{"formula": "GaAs", "case": "Br-for-As substitution, charge +2, no free-carrier scattering, 1e20 defects/cm³, 300 K, relaxation-time approximation", "xc": "HSE06 (partly with r2SCAN force constants) + T-matrix and Boltzmann transport", "remark": "the same calculation in r2SCAN missed its lab check on dopants that give free carriers; the defect's scattering is probably a little low", "50% accumulation frequency of the lattice thermal conductivity [THz]": 1.4, "phonon mean free path ℓ at which the normalised accumulated κ is 50% [nm]": 260}
{"formula": "zinc-blende indium monophosphide", "case": "point defect N(P), neutral, 1e20 defects/cm³, 300 K, relaxation-time approximation", "xc": "HSE06 (partly with r2SCAN force constants) + T-matrix and Boltzmann transport", "remark": "the same calculation in r2SCAN missed its lab check", "50% accumulation frequency of the lattice thermal conductivity [THz]": 1.4, "phonon mean free path ℓ at which the normalised accumulated κ is 50% [nm]": 660}